Simulation summary

[r²SCAN] rubidium americium oxide (RbAmO2) (#194): unscreened plasma frequency = 0.30 eV, Fermi-surface rms average of vF = 0.84 ×10⁵ m/s, ρ0λ product = 497 ×10⁻¹⁶ Ω m², smallest principal plasma frequency = 0.12 eV, Drude plasma energy (maximum over directions) = 0.36 eV, figure of merit ρλ along the optimal transport axis = 360 ×10⁻¹⁶ Ω m²
[r²SCAN] intermetallic La2Pd2Ga3 (#12): unscreened plasma frequency = 3.79 eV, Fermi-surface rms average of vF = 4.96 ×10⁵ m/s, ρ0λ product = 18.1 ×10⁻¹⁶ Ω m², smallest principal plasma frequency = 3.38 eV, Drude plasma energy (maximum over directions) = 4.29 eV, figure of merit ρλ along the optimal transport axis = 13.8 ×10⁻¹⁶ Ω m²
[r²SCAN] intermetallic Ca2Au3Zn2 (#12): unscreened plasma frequency = 5.36 eV, Fermi-surface rms average of vF = 6.78 ×10⁵ m/s, ρ0λ product = 12.9 ×10⁻¹⁶ Ω m², smallest principal plasma frequency = 4.53 eV, Drude plasma energy (maximum over directions) = 5.75 eV, figure of merit ρλ along the optimal transport axis = 11.4 ×10⁻¹⁶ Ω m²
[r²SCAN] intermetallic HfPdAgIn (#216): unscreened plasma frequency = 4.33 eV, Fermi-surface rms average of vF = 6.16 ×10⁵ m/s, ρ0λ product = 16.4 ×10⁻¹⁶ Ω m²
[r²SCAN] niobium sulfide (Nb2S) (#12): unscreened plasma frequency = 2.63 eV, Fermi-surface rms average of vF = 2.92 ×10⁵ m/s, ρ0λ product = 22.5 ×10⁻¹⁶ Ω m², smallest principal plasma frequency = 2.44 eV, Drude plasma energy (maximum over directions) = 2.78 eV, figure of merit ρλ along the optimal transport axis = 20.6 ×10⁻¹⁶ Ω m²
[r²SCAN] titanium zinc antimonide (TiZnSb) (#129): unscreened plasma frequency = 2.80 eV, Fermi-surface rms average of vF = 3.81 ×10⁵ m/s, ρ0λ product = 25.3 ×10⁻¹⁶ Ω m², smallest principal plasma frequency = 2.54 eV, Drude plasma energy (maximum over directions) = 2.93 eV, figure of merit ρλ along the optimal transport axis = 23.4 ×10⁻¹⁶ Ω m²
[r2SCAN+rVV10] intermetallic LiBa2Pd4Bi3 (#115): unscreened plasma frequency = 3.05 eV, Fermi-surface rms average of vF = 4.55 ×10⁵ m/s, ρ0λ product = 25.5 ×10⁻¹⁶ Ω m², smallest principal plasma frequency = 1.63 eV, Drude plasma energy (maximum over directions) = 3.56 eV, figure of merit ρλ along the optimal transport axis = 19.0 ×10⁻¹⁶ Ω m²
[r²SCAN] lukkulaisvaaraite (Ag2Pd14Te9): unscreened plasma frequency = 2.26 eV, Fermi-surface rms average of vF = 3.29 ×10⁵ m/s, ρ0λ product = 33.8 ×10⁻¹⁶ Ω m², smallest principal plasma frequency = 1.92 eV, Drude plasma energy (maximum over directions) = 2.41 eV, figure of merit ρλ along the optimal transport axis = 30.0 ×10⁻¹⁶ Ω m²
[r²SCAN] Ti3Mn3GeSi2 (#189): unscreened plasma frequency = 2.27 eV, Fermi-surface rms average of vF = 2.71 ×10⁵ m/s, ρ0λ product = 28.9 ×10⁻¹⁶ Ω m², smallest principal plasma frequency = 1.59 eV, Drude plasma energy (maximum over directions) = 3.24 eV, figure of merit ρλ along the optimal transport axis = 15.7 ×10⁻¹⁶ Ω m²
[r²SCAN] intermetallic ScZr2Ru3 (#164): unscreened plasma frequency = 5.07 eV, Fermi-surface rms average of vF = 7.65 ×10⁵ m/s, ρ0λ product = 15.2 ×10⁻¹⁶ Ω m², smallest principal plasma frequency = 4.86 eV, Drude plasma energy (maximum over directions) = 5.17 eV, figure of merit ρλ along the optimal transport axis = 14.7 ×10⁻¹⁶ Ω m²
[r²SCAN] platinum silver germanide (Pt5AgGe) (#123): unscreened plasma frequency = 5.67 eV, Fermi-surface rms average of vF = 5.41 ×10⁵ m/s, ρ0λ product = 9.56 ×10⁻¹⁶ Ω m², smallest principal plasma frequency = 5.21 eV, Drude plasma energy (maximum over directions) = 5.88 eV, figure of merit ρλ along the optimal transport axis = 9.23 ×10⁻¹⁶ Ω m²
[r²SCAN] Sc3PuS4 (R-3m): unscreened plasma frequency = 3.80 eV, Fermi-surface rms average of vF = 3.74 ×10⁵ m/s, ρ0λ product = 17.0 ×10⁻¹⁶ Ω m², smallest principal plasma frequency = 2.39 eV, Drude plasma energy (maximum over directions) = 4.34 eV, figure of merit ρλ along the optimal transport axis = 13.0 ×10⁻¹⁶ Ω m²
[r²SCAN] Zr2Mo4Ga3C3 (C2/c): unscreened plasma frequency = 2.47 eV, Fermi-surface rms average of vF = 2.69 ×10⁵ m/s, ρ0λ product = 23.2 ×10⁻¹⁶ Ω m², smallest principal plasma frequency = 1.84 eV, Drude plasma energy (maximum over directions) = 2.82 eV, figure of merit ρλ along the optimal transport axis = 18.2 ×10⁻¹⁶ Ω m²
[r²SCAN] intermetallic Ti4Co3Rh (#166): unscreened plasma frequency = 3.64 eV, Fermi-surface rms average of vF = 3.22 ×10⁵ m/s, ρ0λ product = 13.2 ×10⁻¹⁶ Ω m², smallest principal plasma frequency = 3.58 eV, Drude plasma energy (maximum over directions) = 3.76 eV, figure of merit ρλ along the optimal transport axis = 12.4 ×10⁻¹⁶ Ω m²
[r²SCAN] intermetallic Mg5Cu (#12): unscreened plasma frequency = 6.97 eV, Fermi-surface rms average of vF = 10.6 ×10⁵ m/s, ρ0λ product = 11.2 ×10⁻¹⁶ Ω m², smallest principal plasma frequency = 6.69 eV, Drude plasma energy (maximum over directions) = 7.34 eV, figure of merit ρλ along the optimal transport axis = 10.2 ×10⁻¹⁶ Ω m²
[r²SCAN] HfTaCAs (#186): unscreened plasma frequency = 2.81 eV, Fermi-surface rms average of vF = 5.49 ×10⁵ m/s, ρ0λ product = 39.7 ×10⁻¹⁶ Ω m², smallest principal plasma frequency = 2.71 eV, Drude plasma energy (maximum over directions) = 2.86 eV, figure of merit ρλ along the optimal transport axis = 37.6 ×10⁻¹⁶ Ω m²
[r²SCAN] magnesium palladium antimonide (Mg2Pd8Sb) (#71): unscreened plasma frequency = 4.35 eV, Fermi-surface rms average of vF = 6.01 ×10⁵ m/s, ρ0λ product = 16.5 ×10⁻¹⁶ Ω m², smallest principal plasma frequency = 3.97 eV, Drude plasma energy (maximum over directions) = 4.77 eV, figure of merit ρλ along the optimal transport axis = 14.6 ×10⁻¹⁶ Ω m²
[r²SCAN] cobalt gallium boride (Co10GaB3) (#225): unscreened plasma frequency = 2.41 eV, Fermi-surface rms average of vF = 1.54 ×10⁵ m/s, ρ0λ product = 18.8 ×10⁻¹⁶ Ω m², transport spin polarization = 63 %
[r²SCAN] intermetallic Mg3Ta2Al18 (#227): unscreened plasma frequency = 2.38 eV, Fermi-surface rms average of vF = 3.45 ×10⁵ m/s, ρ0λ product = 33.1 ×10⁻¹⁶ Ω m²
[r²SCAN] intermetallic CaZn2In2 (#139): unscreened plasma frequency = 6.31 eV, Fermi-surface rms average of vF = 9.83 ×10⁵ m/s, ρ0λ product = 12.4 ×10⁻¹⁶ Ω m², smallest principal plasma frequency = 5.86 eV, Drude plasma energy (maximum over directions) = 6.52 eV, figure of merit ρλ along the optimal transport axis = 12.0 ×10⁻¹⁶ Ω m²
[r²SCAN] intermetallic Ca3Pd7Al2 (#166): unscreened plasma frequency = 3.47 eV, Fermi-surface rms average of vF = 4.96 ×10⁵ m/s, ρ0λ product = 22.1 ×10⁻¹⁶ Ω m², smallest principal plasma frequency = 3.06 eV, Drude plasma energy (maximum over directions) = 4.17 eV, figure of merit ρλ along the optimal transport axis = 16.7 ×10⁻¹⁶ Ω m²
[r²SCAN] SrIr6SiAs3 (#187): unscreened plasma frequency = 3.03 eV, Fermi-surface rms average of vF = 3.82 ×10⁵ m/s, ρ0λ product = 21.5 ×10⁻¹⁶ Ω m², smallest principal plasma frequency = 2.42 eV, Drude plasma energy (maximum over directions) = 3.29 eV, figure of merit ρλ along the optimal transport axis = 18.3 ×10⁻¹⁶ Ω m²
[r²SCAN] zirconium tantalum aluminum carbide (Zr2Ta4Al3C3) (#15): unscreened plasma frequency = 2.76 eV, Fermi-surface rms average of vF = 3.55 ×10⁵ m/s, ρ0λ product = 24.9 ×10⁻¹⁶ Ω m², smallest principal plasma frequency = 1.95 eV, Drude plasma energy (maximum over directions) = 3.21 eV, figure of merit ρλ along the optimal transport axis = 19.7 ×10⁻¹⁶ Ω m²
[r²SCAN] SrPdAg2In (Imm2): unscreened plasma frequency = 5.41 eV, Fermi-surface rms average of vF = 7.73 ×10⁵ m/s, ρ0λ product = 14.1 ×10⁻¹⁶ Ω m², smallest principal plasma frequency = 4.87 eV, Drude plasma energy (maximum over directions) = 5.88 eV, figure of merit ρλ along the optimal transport axis = 12.0 ×10⁻¹⁶ Ω m²
[r²SCAN] intermetallic LaPdAuAl2 (#129): unscreened plasma frequency = 4.28 eV, Fermi-surface rms average of vF = 5.08 ×10⁵ m/s, ρ0λ product = 14.4 ×10⁻¹⁶ Ω m², smallest principal plasma frequency = 2.67 eV, Drude plasma energy (maximum over directions) = 4.89 eV, figure of merit ρλ along the optimal transport axis = 10.9 ×10⁻¹⁶ Ω m²
[r²SCAN] LaY (R3m): unscreened plasma frequency = 2.50 eV, Fermi-surface rms average of vF = 3.08 ×10⁵ m/s, ρ0λ product = 25.9 ×10⁻¹⁶ Ω m², smallest principal plasma frequency = 1.63 eV, Drude plasma energy (maximum over directions) = 2.84 eV, figure of merit ρλ along the optimal transport axis = 20.4 ×10⁻¹⁶ Ω m²
[r²SCAN] calcium scandium copper silicide (CaScCu2Si2) (#164): unscreened plasma frequency = 3.61 eV, Fermi-surface rms average of vF = 4.23 ×10⁵ m/s, ρ0λ product = 18.8 ×10⁻¹⁶ Ω m², smallest principal plasma frequency = 3.02 eV, Drude plasma energy (maximum over directions) = 3.87 eV, figure of merit ρλ along the optimal transport axis = 17.5 ×10⁻¹⁶ Ω m²
[r²SCAN] intermetallic LaNi6Cu6 (#71): unscreened plasma frequency = 3.49 eV, Fermi-surface rms average of vF = 3.27 ×10⁵ m/s, ρ0λ product = 14.0 ×10⁻¹⁶ Ω m², smallest principal plasma frequency = 2.75 eV, Drude plasma energy (maximum over directions) = 3.93 eV, figure of merit ρλ along the optimal transport axis = 11.1 ×10⁻¹⁶ Ω m²
[r2SCAN+rVV10] Y4SnSb2 (I-42d): unscreened plasma frequency = 1.77 eV, Fermi-surface rms average of vF = 2.69 ×10⁵ m/s, ρ0λ product = 45.4 ×10⁻¹⁶ Ω m², smallest principal plasma frequency = 1.75 eV, Drude plasma energy (maximum over directions) = 1.81 eV, figure of merit ρλ along the optimal transport axis = 43.5 ×10⁻¹⁶ Ω m²
[r²SCAN] lanthanum palladium platinum arsenide (La2PdPt3As4) (#115): unscreened plasma frequency = 3.82 eV, Fermi-surface rms average of vF = 6.64 ×10⁵ m/s, ρ0λ product = 23.1 ×10⁻¹⁶ Ω m², smallest principal plasma frequency = 2.62 eV, Drude plasma energy (maximum over directions) = 4.30 eV, figure of merit ρλ along the optimal transport axis = 18.0 ×10⁻¹⁶ Ω m²
[r2SCAN+rVV10] MnIn2Se2S2 (#160): unscreened plasma frequency = 0.47 eV, Fermi-surface rms average of vF = 2.47 ×10⁵ m/s, ρ0λ product = 723 ×10⁻¹⁶ Ω m², smallest principal plasma frequency = 0.46 eV, Drude plasma energy (maximum over directions) = 0.48 eV, figure of merit ρλ along the optimal transport axis = 607 ×10⁻¹⁶ Ω m²
[r²SCAN] intermetallic IrAgGa4 (#65): unscreened plasma frequency = 5.19 eV, Fermi-surface rms average of vF = 8.66 ×10⁵ m/s, ρ0λ product = 16.4 ×10⁻¹⁶ Ω m², smallest principal plasma frequency = 4.90 eV, Drude plasma energy (maximum over directions) = 5.38 eV, figure of merit ρλ along the optimal transport axis = 15.8 ×10⁻¹⁶ Ω m²